Q: What does r²SCAN give for diffusion of C along the boundary of a Σ7 (321)[-111] symmetric tilt bicrystal of fcc Rh (remark: this method missed its lab check)?
A: The relative energy of substitutional C, referenced to the most stable C state there is 0.75 eV and the relative energy of interstitial C, referenced to the most stable C state there is 0.00 eV.

Q: What does r²SCAN give for volume diffusion of C in BCC Nb (remark: this method missed its lab check)?
A: The relative energy of substitutional C, referenced to the most stable C state there is 2.86 eV and the relative energy of interstitial C, referenced to the most stable C state there is 0.00 eV.

Task: estimate the r²SCAN result for C diffusion along the (10-12)[1-210] symmetric tilt grain boundary in hcp Ru (remark: this method missed its lab check).
Answer: relative energy of substitutional C, referenced to the most stable C state there 1.47 eV and relative energy of interstitial C, referenced to the most stable C state there 0.00 eV